Computed values

α-cristobalite SiO2(101) with a single-silanol density of 4.9 nm⁻², reaction O-Mg(C5H5)* + N2H4 → O-Mg(NHNH2)* + CpH (co-reactant's ligand exchange; following O-H* + MgCp2 → O-Mg(C5H5)* + CpH; the grafted Mg is bonded to one O and one OH of the surface), simulation cell of area 1.63 nm² by transition-state theory on r2SCAN+rVV10 (remark: this method missed its lab check on barriers; a lower path may exist; the products lie above the transition state) -> log10 of the rate of crossing the barrier in s⁻¹ (from the gas at 1 Torr, per free site, 300 °C) 2.0, log10 of the rate of crossing the barrier in s⁻¹ (from the gas at 1 Torr, per free site, 400 °C) 1.9, log10 of the rate constant of crossing the barrier in s⁻¹ (from the adsorbed state, 100 °C) -1.2, log10 of the rate constant of crossing the barrier in s⁻¹ (from the adsorbed state, 200 °C) 1.6, log10 of the rate constant of crossing the barrier in s⁻¹ (from the adsorbed state, 300 °C) 3.5, log10 of the rate constant of crossing the barrier in s⁻¹ (from the adsorbed state, 400 °C) 4.8
H/Ge(111) at a coverage of one H on every top-layer Ge atom, etch step (*Ge)SiH2(OH) + HCl(g) → *GeH + SiH2Cl(OH)(g) (HCl breaking the last Si-Ge back bond), in-plane cell area of 1.25 nm² by transition-state theory on rev-vdW-DF2//r2SCAN+rVV10 (remark: r2SCAN+rVV10 missed its lab check on barriers) -> log10 of the rate of crossing the barrier in s⁻¹ (from the gas at 1 Torr, per free site, 25 °C) -12.9, log10 of the rate of crossing the barrier in s⁻¹ (from the gas at 1 Torr, per free site, 250 °C) -6.4, log10 of the rate of crossing the barrier in s⁻¹ (from the gas at 1 Torr, per free site, 600 °C) -2.8, log10 of the rate constant of crossing the barrier in s⁻¹ (from the adsorbed state, 25 °C) -7.5, log10 of the rate constant of crossing the barrier in s⁻¹ (from the adsorbed state, 250 °C) 0.9, log10 of the rate constant of crossing the barrier in s⁻¹ (from the adsorbed state, 600 °C) 5.4